When MoN [P63/mmc, #194] is calculated with r2SCAN, from the optical spectrum, the Drude plasma frequency is 6.83 eV.